{"formula": "MgCd2ZnAs4", "sg": "#4", "case": "temperature: 300", "xc": "derived from AMSET without the carriers' screening of phonons (r2SCAN's bands fitted to HSE06's, with spin-orbit coupling), and from the phonons' Boltzmann equation (r2SCAN)", "maximum n-type thermoelectric figure of merit at 600 K (κL scaled from 300 K)": 1.28}
{"formula": "Ga4Ge3SiSe4", "sg": "#166", "xc": "HSE", "calculated minimum vertical gap between the valence and conduction bands [eV]": 1.20, "calculated band gap with SOC [eV]": 1.17}
{"formula": "Ge6W8Mo3As6Te5Se2S15", "sg": "#143", "xc": "r2SCAN+rVV10", "thermal-conductivity-weighted median phonon mean free path at 300 K from r2SCAN BTE calculations [nm]": 243.9, "isotope-pure κph at T = 300 K, averaged over directions (BTE, r2SCAN) [W/m·K]": 40.56, "r2SCAN BTE 4ph share of heat-carrying phonon scattering at T = 300 K [%]": 6.0}
{"formula": "CsAuP", "sg": "C2/m", "xc": "r²SCAN", "elastic shear modulus [GPa]": 10, "modulus of elasticity in tension [GPa]": 26}